Calculated properties

compound	space group	system	method	theoretical direct band gap [eV]
AsCaO6Sb	P312	-	DFT-HSE06	5.293
C6H10S6	C2	at 6 GPa	PBEsol+D3	1.291